With r2SCAN, we obtain for the (101) surface plane of FeRhTi₄ (space group P4/mmm) (11.4 Å film) a surface energy γ of 2.46 J m-2. With mBEEF, we obtain for the (100) surface of MoIr2Co (space group I4/mmm) (7.6 Å film) (remark: doubtful: it includes the strain energy of another functional's geometry) a surface energy γ of 3.11 J m-2. Calculations on the (110) surface plane of Au₂GaY₃ (space group P4/mmm) (5.0 Å film) with r2SCAN yield a surface energy γ of 1.11 J m-2. Calculations on the (101̄0) surface plane of ordered TaW₄.₅Mo₀.₅ (space group P3̄m1) (11.6 Å film) with r2SCAN+D3(BJ)-ATM yield a surface energy γ of 3.96 J m-2. With BEEF-vdW, we obtain for the (101̄0) surface plane of C14 TaV₂ (13.1 Å film) (remark: doubtful: it includes the strain energy of another functional's geometry) a surface energy γ of 2.86 J m-2. Calculations on the (112̄0) surface plane of Al₂As₂InN (space group P3m1) (9.6 Å film) with PET-OMat-S (machine-learned potential) yield a surface energy γ of 0.59 J m-2. With r2SCAN, we obtain for the (111) surface plane of BNi₆Sn₂ (space group Fm3̄m) (8.7 Å film) a surface energy γ of 1.35 J m-2. Calculations on the (112̄0) surface plane of CSi₈Sn (space group R3m) (5.6 Å film) with r2SCAN (remark: doubtful: it includes the strain energy of another functional's geometry) yield a surface energy γ of 0.93 J m-2. With EAM (force field), we obtain for the (010) surface of WCo5Pt6 (space group Cmmm) (17.0 Å film) a surface energy γ of 2.32 J m-2. With PBEsol, we obtain for the (110) surface plane of Ba₂Nb₂O₇ (space group C2/m) (12.4 Å film) a surface energy γ of 0.44 J m-2. With HSE06, we obtain for the (112̄0) surface plane of Au₂CuNi₃Sn₆ (space group P3̄1m) (7.0 Å film) (remark: doubtful: it includes the strain energy of another functional's geometry) a surface energy γ of 0.98 J m-2. With r2SCAN, we obtain for the (110) surface plane of AlCu₂Ta (space group P4mm) (4.0 Å film) a surface energy γ of 1.95 J m-2. With PBEsol, we obtain for the (010) surface plane of Mg₂Pb₂Se₃Te (space group P1) (10.4 Å film) (remark: doubtful: the cell's symmetry or starting geometry may have kept it from a lower structure) a surface energy γ of 0.49 J m-2. With LDA, we obtain for the (112̄0) surface plane of Mn₂O₆Pb (space group P3̄1m) (7.4 Å film) (remark: not the ground state; doubtful: it includes the strain energy of another functional's geometry) a surface energy γ of 0.77 J m-2. Calculations on the (112̄0) surface plane of NTiZr₂ (space group P6₃/mmc) (7.9 Å film) with PBEsol yield a surface energy γ of 2.05 J m-2. Calculations on the (100) surface plane of AsHfP (space group P4/nmm) (10.7 Å film) with r2SCAN+SOC (remark: doubtful: it includes the strain energy of another functional's geometry) yield a surface energy γ of 1.43 J m-2.